Simulation summary

Task: estimate the GGA-PBE result for HfPtSi4 in Amm2 (at 4 GPa).
Answer: lattice constant a 4.335 Å, b-axis lattice constant 3.492 Å, c lattice constant 11.92 Å, mass density 8.942 g/cm3, mean nearest-neighbor separation 2.578 Å and ⟨dNN⟩ (Pt site, 10-fold coordination) 2.689 Å